crystal; space group; system; functional; remark; formation energy [eV]
Ti4V2C3N3; P3m1; neutral C-on-N antisite (site 3 of 3), 48-atom cell, from the pure elements; DFT (r2SCAN); -; 1.4
Ga8Te3Se4S; Pm; neutral Te vacancy (site 1 of 3), 32-atom cell, from the pure elements; r2SCAN+D3(BJ); -; 2.6
Ti3Ta3Si4; C2; neutral Ti vacancy (site 1 of 2), 30-atom cell, from the pure elements; DFT (r2SCAN); -; 4.0
ordered Mg₀.₃₇₅Zn₀.₆₂₅S; P3m1, trigonal; neutral interstitial S, pure-element reservoirs, 48-atom supercell; DFT (r2SCAN); -; 1.7
SrIr2B2; Fddd; neutral Ir vacancy, 30-atom cell, from the pure elements; hybrid DFT (HSE06); doubtful: it includes the strain energy of another functional's geometry; 3.3
Ga2Al; P4/mmm; neutral Al interstitial, 54-atom cell, Ga-rich; PBEsol+D3(BJ); -; 0.3
Nb3WMo2; Cmmm; neutral Nb-on-Mo antisite, 24-atom cell, from the pure elements; DFT (PBEsol); -; 0.2
SrAg5; F-43m; neutral Ag vacancy (16-fold site), 24-atom cell, Ag-rich; DFT (r2SCAN); -; 0.6
Sb₆SeTe₈; -; neutral missing Sb atom (next to 1 Se and 5 Te) in a sheet, pure-element reservoirs, 30-atom supercell; vdW-DF3-opt2; doubtful: it includes the strain energy of another functional's geometry; 1.6
AuSnAs; P1, triclinic; neutral missing Sn atom, pure-element reservoirs, 36-atom supercell; PET-MAD-S 1.6 (machine-learned potential); -; 1.6
Ag₇Sn; Fm3̄m, cubic; neutral Sn antisite on the Ag site (next to 10 Ag and 2 Sn), tin-rich, 32 atoms/cell; r2SCAN+rVV10+SOC; -; 0.5
VCoSi; P6̄2m, hexagonal; neutral missing Si atom (next to 3 Co and 6 V), pure-element reservoirs, 27-atom supercell; hybrid DFT (HSE06); doubtful: it includes the strain energy of another functional's geometry; 4.4
Ti₃Co₂Pd₂As₄; Pm, monoclinic; neutral missing Co atom (11-fold site), pure-element reservoirs, 33-atom supercell; DFT (r2SCAN); -; 0.5
YbRh2Si2; I4/mmm; neutral Si-on-Rh antisite, 25-atom cell, from the pure elements; DFT (LDA); doubtful: it includes the strain energy of another functional's geometry; 2.4
TaWSe₄; P6̄m2, hexagonal; neutral interstitial Se, pure-element reservoirs, 24-atom supercell; r2SCAN+rVV10; doubtful: the cells may differ in a second way, such as a distortion that only some of them made, so their differences needn't come from the stated change; 2.6
CoPt₂Al₄; R3̄m, rhombohedral; neutral missing Pt atom, pure-element reservoirs, 28-atom supercell; r2SCAN+rVV10; -; 3.7
CaAu2Zn5; Immm; neutral C interstitial, 24-atom cell, from the pure elements; vdW-DF3-opt2; doubtful: it includes the strain energy of another functional's geometry; 2.5
Sc₃AuO₆; P1̄, triclinic; neutral missing O atom (next to 4 Sc), pure-element reservoirs, 30-atom supercell; hybrid DFT (HSE06); -; 2.7
Mg₂Zn₄SeTe₅; P3m1, trigonal; neutral Zn antisite on the Mg site (site 1 of 2), pure-element reservoirs, 36-atom supercell; r2SCAN+D3(BJ)-ATM; -; 0.9
FeNi₂InC; P4/mmm, tetragonal; neutral missing In atom, pure-element reservoirs, 30-atom supercell; DFT (PBEsol); "not the ground state; doubtful"; 2.3
Ti₄Nb₃; P2₁/m, monoclinic; neutral missing Nb atom (site 2 of 3), niobium-rich, 28 atoms/cell; hybrid DFT (HSE06); doubtful: it includes the strain energy of another functional's geometry; 1.9
ordered MoS₀.₇₅Se₀.₇₅Te₀.₅; Cm, monoclinic; neutral missing S atom (site 3 of 3), pure-element reservoirs, 24-atom supercell; r2SCAN+D3(BJ); -; 3.6
ordered In₀.₆₂₅Ga₀.₃₇₅As₀.₅Sb₀.₅; P1, triclinic; neutral missing As atom (site 3 of 4), pure-element reservoirs, 32-atom supercell; MACE-MPA-0 (machine-learned potential); -; 1.5
ordered Hf₁.₅Zr₀.₅Pd; P4mm, tetragonal; neutral Zr antisite on the Hf site (next to 9 Hf and 5 Pd), pure-element reservoirs, 24-atom supercell; AM05; doubtful: it includes the strain energy of another functional's geometry; 0.0